| crystal | space group | system | functional | ρ(300 K) [μΩ·cm] |
|---|---|---|---|---|
| orthorhombic SrCaAuAg | Amm2 | - | r2SCAN | 17 |
| rhombohedral HfZn3Ga3 | R-3m | in the unit cell of VZn3Ga3 | r2SCAN | 15 |